| formula | symmetry | case | functional | mean outward NN displacement Δr around the defect [angstrom] | largest displacement of a host atom [angstrom] |
|---|---|---|---|---|---|
| monoclinic WMo2Pt6 | C2/m | neutral W-on-Mo antisite defect (WMo), 27-atom supercell | PBEsol | -0.001 | 0.010 |
| orthorhombic CdZnSSe | Pmc2_1 | neutral Se-on-S antisite defect (SeS), 32-atom supercell | PBEsol | 0.091 | 0.099 |
| monoclinic YScNb2O8 | P2 | neutral Y-on-Nb antisite defect (YNb) (6-fold site), 24-atom supercell | PBEsol | 0.253 | 0.683 |
| orthorhombic ordered Ge0.5Si0.5O2 | Cmmm | neutral vacancy on the O sublattice (VO) (next to 1 Ge and 2 Si), biaxially strained by +1.6% in the (001) plane (tetragonal {001}), cell of 24 atoms | PBE | -0.178 | 0.739 |
| trigonal Cd3ZnS2Se2 | P3m1 | neutral vacancy on the S sublattice (VS) (next to 1 Cd and 3 Zn), 32-atom supercell | r2SCAN | -0.001 | 0.859 |
| Sc2InGaO6 | P-3m1 | neutral O vacancy (next to 3 Ga and 1 Sc), 30-atom cell | PBEsol | 0.303 | 0.886 |
| AuBe5-type LuCu5 | - | neutral vacancy on the Cu sublattice (VCu) (16-fold site), 24-atom supercell | PBE | 0.023 | 0.030 |
| cubic Mg3CuO4 | Pm-3m | neutral vacancy on the Cu sublattice (VCu), 32-atom supercell | r2SCAN | 0.176 | 0.176 |
| monoclinic Se5S | C2 | neutral S-on-Se antisite defect (SSe) (site 2 of 3), 36-atom supercell | PBE+D3(BJ) | -0.054 | 0.070 |
| tetragonal Mo3B2 | P4/mbm | neutral vacancy on the Mo sublattice (VMo) (6-fold site), 30-atom supercell | r2SCAN | -0.029 | 0.058 |
| tetragonal LaAlSi | I4_1md | neutral Si-on-Al antisite defect (SiAl), 30-atom supercell | PBE | -0.027 | 0.064 |
| trigonal MgZn2S3 | P3m1 | neutral vacancy on the S sublattice (VS) (next to 4 Zn), biaxial ε∥ = +1% in (0001) ({111} in cubic indices), 24 atoms/cell | LDA | -0.196 | 0.643 |
| trigonal Ga6P5As | P3m1 | neutral vacancy on the P sublattice (VP) (site 3 of 5), 48-atom supercell | PBEsol | -0.159 | 0.424 |
| cubic LiRhAl2 | Fm-3m | neutral Al-on-Rh antisite defect (AlRh), 32-atom supercell | r2SCAN | 0.094 | 0.094 |
| rhombohedral ordered AlAs0.5Sb0.5 | R3m | neutral vacancy on the Al sublattice (VAl) (next to 1 As and 3 Sb), biaxial ε∥ = +1.5% in (0001) ({111} in cubic indices), 52 atoms/cell | LDA | -0.380 | 0.439 |
| MgSnP2 | I-42d | neutral Mg vacancy, 32-atom cell | r2SCAN | -0.091 | 0.104 |
| tetragonal CaTiB4C4 | P4/m | neutral vacancy on the Ti sublattice (VTi), 40-atom supercell | PBEsol | 0.031 | 0.271 |
| Cd2SnS3 | P-3m1 | neutral Cd-on-Sn antisite, 24-atom cell | r2SCAN | -0.082 | 0.082 |
| Cs3BrI2 | Cmmm | neutral Br vacancy, 24-atom cell | PBEsol | 0.063 | 0.101 |
| Hf3Zr4Sn | Pmm2 | neutral Zr-on-Hf antisite (site 3 of 3), 32-atom cell | PBE | 0.010 | 0.014 |
| tetragonal KNiPS4 | P4_2/mnm | neutral vacancy on the P sublattice (VP), 28-atom supercell | r2SCAN | -0.322 | 1.618 |
| trigonal Hg3STe2 | P3m1 | neutral vacancy on the Hg sublattice (VHg) (next to 4 Te), 24-atom supercell | r2SCAN | -0.289 | 0.327 |
| Cu3Au-type MnNi3 | - | neutral vacancy on the Mn sublattice (VMn), 32-atom supercell | PBE | -0.043 | 0.043 |
| byströmite (magnesium antimonate) | - | neutral vacancy on the O sublattice (VO) (site 1 of 2), 36-atom supercell | r2SCAN | 0.000 | 0.244 |